Simulation summary

| Formula | Symmetry | System | Theory | Remark | Result |
|---|---|---|---|---|---|
| hexagonal GaN | No. 186 | nickel on the gallium sublattice at a threading mixed dislocation with b = 1/3⟨11-23⟩, 1/3⟨11-23⟩ dislocation on (1-100), line parallel to [0001], energetically preferred core among those found, defect–defect distance along the line 10.4 Å | r2SCAN | not checked against measurements | core-site defect level (0/-1) above bulk E_v 1.47 eV; ε(0/-1) − E_VBM in the bulk 1.51 eV |
| gaseous FeCpMe(CO) | - | name: carbonyl(cyclopentadienyl)(methyl)iron | ωB97M-V//ωB97X-D3(BJ) | the singlet is spin-contaminated, so the true gap is probably about twice this | E(singlet) − E(triplet) 0.42 eV |
| IrH(PF3)2 adsorbed on Al/Ir-terminated IrAl(110) | - | - | RPBE//rev-vdW-DF2 | the same calculation in rev-vdW-DF2 missed its lab check | E_f (vs. Ir(s), HF(g), PH3(g), H2(g)) -3.93 eV |
| MoO(C2H4)F3* dissociation into MoOF3* and C2H4* on Mo(110) | - | - | rev-vdW-DF2 | this method missed its lab check | E_a from the adsorbed reactant 0.21 eV |
| the gas-phase dissociation GeMe2Br⁺ → GeMe2 + Br⁺ | - | - | ωB97M-V//ωB97X-D3(BJ) | not checked against measurements; a structure keeps a stray imaginary mode | reaction energy for dissociation at 0 K 7.31 eV |
| polar orthorhombic Hf0.5Zr0.5O2 containing Ge on 3.12% of cation sites and uncompensated V_O on 3.12% of O sites | - | zero pressure, single Zr16Hf15GeO62 SQS realization, uniform (no nucleation or domain walls) switching via Pbcm with through-plane O displacement past the cations | LDA | the same calculation in r2SCAN+rVV10 missed its lab check; real films switch at far lower fields | intrinsic switching field from the maximum slope of the energy path, forward 13.8 MV/cm; intrinsic coercive field for backward switching, from the steepest slope of the energy path 14.2 MV/cm |
| Ru(CH3NC(CH2)NCH3)(Me-amd) adsorbed on Ru(10-11) | - | Me-amd: N,N'-dimethylacetamidinate | rev-vdW-DF2 | this method missed its lab check | E_f (vs. Ru(s), CH4(g), NH3(g), H2(g)) 5.33 eV |
| amorphous In-Ga-Zn-O (In:Ga:Zn = 3:1:2) | - | O atom (bonded to 1 In and 3 Zn at 1.89 to 2.30 Å), no defects, quench #2 | r2SCAN | such values missed their lab check; a learned potential made the glass | ¹⁷O quadrupolar coupling constant C_Q 2.05 MHz; quadrupole asymmetry parameter η 0.12 |
| pristine TiO2-terminated (001) facet of SrTiO3 in its tetragonal phase | - | etch step *TiF + HF(g) → *TiF-F + H (on 1 O) (HF splitting its H-F bond; once the site has reacted with 1 HF), A = 1.21 nm² per surface cell | ωB97M-V//r2SCAN+rVV10 | not checked against measurements; a barrierless path may exist; a higher saddle may lie on the way; a lower path may exist; a surface atom is also pulled from its site | activation energy from the adsorbed state 1.18 eV; transition-state energy vs. reactants at infinite separation 0.23 eV; E_a,rev 1.06 eV |
| polar orthorhombic (Pca21) ZrO2 with Y on 6.25% of the cation sites and compensating vacancies on 1.56% of the O sites | - | (001) film at -2% biaxial strain, one quasi-random Zr30Y2O63 cell | r2SCAN+rVV10 | - | volume per cation site 33.35 Å3; average polar distortion amplitude per anion, measured from the fluorite positions 0.283 Å; mean in-plane stress (tensile positive) -9.4 GPa |
| cyclo[CH2CH2CH2CHCH] adsorbed on Al-terminated γ-TiAl(110) | - | - | detailed balance with unit sticking on optB88-vdW//rev-vdW-DF2 | the same calculation in rev-vdW-DF2 missed its lab check on binding energies | log10 of the desorption rate constant in s⁻¹ at 200 °C 10.4; log10 of the desorption rate constant in s⁻¹ at 300 °C 11.3; log10 of the desorption rate constant in s⁻¹ at 400 °C 11.9 |
| perovskite-structured LaScO3 | - | orthorhombic Pnma, pseudocubic axes a ≤ b ≤ c, single domain at 0 K, cell clamped at its zero-stress geometry | r2SCAN+rVV10 with PBEsol's Born charges and ε∞ | - | a-axis static dielectric constant 29.8; static permittivity ε_b 29.7; static relative permittivity along the c axis 29.7 |
| OH-terminated amorphous SiO2 (4.1 OH nm⁻²) | - | methoxo(methyl)bis(methylcyclopentadienyl)hafnium adsorbed on a full inhibitor layer of (dimethylamino)trimethylsilane (bound by SiMe3(NMe2) + H* → SiC3H9* + C2H7N; 2.8 per nm²), less one molecule per cell,, slab cell with a surface area of 1.45 nm² | transition-state theory on r2SCAN+rVV10 | not checked against measurements; one patch of a glass that a learned potential made; the slab has a lower form; with estimated vibrations | Arrhenius desorption activation energy of the intact molecule at 250 °C 0.88 eV; log10(ν_des / s⁻¹) for desorption of the intact molecule at 250 °C 18.8; log10 of the molecular desorption rate constant in s⁻¹ at 150 °C 8.2; log10 of the molecular desorption rate constant in s⁻¹ at 250 °C 10.3; log10 of the molecular desorption rate constant in s⁻¹ at 350 °C 11.6 |
| cubic Y2O3 | Ia-3 | Cl migration by the interstitial mechanism, path: the lowest for long-range travel, charge -1 | PBEsol | a rival form or path lies close; not checked against measurements | lowest eigenvalue of the saddle-point elastic dipole tensor relative to the orientation-averaged ground state (positive for lattice expansion) -1.9 eV; intermediate principal value of the saddle-point elastic dipole tensor relative to the orientation-averaged ground state (positive = expansive) 1.1 eV; ΔP_max, largest principal elastic dipole of the transition state after subtracting the orientation-averaged ground-state dipole (positive for dilatation of the crystal) 7.1 eV |
| boron-doped wurtzite Ga0.75Sc0.25N (12.5% of cation sites) | - | zero stress, one Ga30Sc12B6N48 special quasirandom structure (SQS), single-domain | r2SCAN+rVV10 | - | clamped-ion piezoelectric coefficient e33 -0.81 C/m²; internal-strain contribution to the piezoelectric constant e33 2.92 C/m²; clamped-ion C33 414 GPa |
| oxygen vacancy near the a-HfO2/a-InGaZnO4 interface | - | d = 6.3 Å from interface 1 into a-InGaZnO4, first shell 2 Ga / 1 In | r2SCAN | one site in one model; one charge is only metastable; the glass itself may hold the carrier; a nearby site is lower; a lower state of another sort isn't counted; not converged with the cell's size; a lower structure may be missing; the same calculation in HSE06 missed its lab check | E(+2/+1) − E_V, with E_V of amorphous InGaZnO4 2.20 eV |
| adsorbed platinum cluster of 3 atoms on single-layer WS2 | - | lowest-energy structure found, unreacted with the surface | rev-vdW-DF2 | the same calculation in r2SCAN+rVV10 missed its lab check; the program warned about an electronic state | binding energy per atom relative to free atoms (positive = bound) 3.55 eV |
| phosphorus at the coincidence-lattice interface of iridium (111) with the tantalum-terminated (0001) face of WC-type TaN | - | solute occupying an Ir site 1.3 Å from the interface plane, one per 1.02 nm², surface cells matched 16:13, rotated by 13.9°, TaN strained 2.7% and 2.7% | r2SCAN | not checked against measurements; an idealized interface, with no sites tried inside the TaN | energy change on moving the solute from a substitutional site in bulk Ir to the segregation site -1.22 eV |
| gaseous WO2H2 | - | name: dihydridodioxotungsten | binary-encounter-Bethe (BEB) theory on Hartree-Fock orbitals with an ωB97M-V threshold | not checked against measurements; Hartree-Fock's electronic state may differ from DFT's | 12 eV total electron ionisation (EI) cross-section 0.0112 Å²; 15 eV total electron ionisation (EI) cross-section 0.326 Å²; 20 eV total electron ionisation (EI) cross-section 1.89 Å²; 30 eV total electron ionisation (EI) cross-section 4.31 Å²; 50 eV total electron ionisation (EI) cross-section 6.41 Å²; 70 eV total electron ionisation (EI) cross-section 7.08 Å² |
| bare r-SnO2(110) (r = rutile) | - | reaction Sn(OCH3)2* + CH3OH(g) → Sn(OCH3)3* + H* (on O) at a top Sn atom (originally bonded to 5 O), A = 1.29 nm² per surface cell | RPBE//r2SCAN+rVV10 | not checked against measurements; a state may be metastable; sensitive to the slab's thickness | ligand uptake energy (negative = exothermic) -0.19 eV |
| clean (111) surface of iridium | - | C atom (bonded to H, 2 C and Pt, and to Ir of the surface) of intact adsorbed Pt(MeCp)Me3, adsorbed at a surface density of 0.98 × 10¹⁴ per cm² | PBEsol ΔSCF on r2SCAN+rVV10 geometries | not checked against measurements | core-level C 1s binding-energy shift (relative to C bonded to H, 2 C and Pt in gaseous Pt(MeCp)Me3, 1.41, 1.43 and 2.33 Å from its heavy neighbours, after adding the adsorbate-free surface's work function) -0.30 eV |
| a-InZnO (In:Zn = 1:3) | - | Zn atom (bonded to 4 O; 2.31 Å from the defect) at interstitial H (charge -1; as a hydroxyl; nearest metals Zn at 2.3 Å, Zn at 2.4 Å, In at 2.7 Å, Zn at 2.7 Å and Zn at 2.8 Å) | HSE06 on r2SCAN geometries | such values missed their lab check; a learned potential made the glass; it may ionize in a larger cell; metals trap two of the electrons, and in HSE06 such forms are almost never as stable as charge +1 | nuclear quadrupole coupling constant C_Q of ⁶⁷Zn -15.2 MHz |
| a free-standing (0001) film of 2 cation layers cut from wurtzite (P63mc) AlN | - | 2×2 cell, with 3 × (F⁻ added on the positive face and H⁺ added on the negative face) per 33 Å² cell | r2SCAN+rVV10 | not checked against measurements; rough, as the bare film leaves this phase | ΔE per surface charge pair added by HF uptake, vs. the bare slab (negative if favorable) -2.267 eV |
| hexagonal LaNi4B | No. 191 | r2SCAN-optimized geometry | r2SCAN + Boltzmann transport with a constant mean free path | this method missed its lab check; so anisotropic that a polycrystal's value can lie far from the mean | low-field ordinary Hall constant at 295 K for a field applied along the a direction (positive if hole-like) 1.73 ×10⁻¹⁰ m³/C; R_H (ordinary, B → 0, B ∥ c, T = 295 K, negative if electron-like) 5.34 ×10⁻¹⁰ m³/C; orientation-averaged normal Hall coefficient at 295 K (low field, negative for n-type conduction) 2.93 ×10⁻¹⁰ m³/C |